Computed values

Compound  Symmetry  Functional  Field gradient Vzz (Sc) [×10²¹ V/m²]  Field gradient's asymmetry (Sc)  Quadrupole coupling size (Sc) [MHz]  Highest NQR line (Sc) [MHz]  Field gradient Vzz (Mg) [×10²¹ V/m²]  Field gradient's asymmetry (Mg)
tetragonal scandium magnesium zirconium oxide (ScMgZr2O)  P4/mmm  r2SCAN  -1.97  0.00  10.5  2.25  -0.26  0.00